Computed values

NbScSe4 (C2/m) / r²SCAN / computed bandgap: 0.36 eV
WSnS4 (P1) / rVV10 / a-axis length: 3.431 Å / unit-cell edge length b: 6.222 Å / c: 6.512 Å / mass density: 5.434 g cm⁻³ / average nearest-neighbor distance: 2.463 Å / average bond length from Sn to its 6 closest atoms: 2.760 Å
InAg8Au2Sb (C2/m), at 2.5 GPa / r²SCAN (remark: without LO-TO splitting) / highest optical phonon frequency at Γ: 163 1/cm
Sr4Sn2TeSe5 (C2/m), on the lattice of Ca4Sn2TeSe5 / r²SCAN / average nearest-neighbor distance: 3.000 Å / average distance from the Sr site to its 6 nearest neighbors: 3.059 Å
SrCaNCl (P63mc) / PET-MAD-S 1.6 (machine-learned potential) / V/N: 21.1 Å³ per atom
Al3Ag2CuO6 (C2/m) / r²SCAN / mass density: 5.944 g cm⁻³ / average nearest-neighbor distance: 1.930 Å / a-axis length: 4.967 Å / unit-cell edge length b: 8.591 Å / c: 6.192 Å / conventional-cell β: 105.3 degrees
PbSn2Ba6Ge3 (C2) / r2SCAN+SOC (remark: doubtful: it includes the strain energy of another functional's geometry) / formation enthalpy: -0.76 eV atom⁻¹
Ba2PSbO6 (Fm-3m) / GAM / computed bandgap: 2.04 eV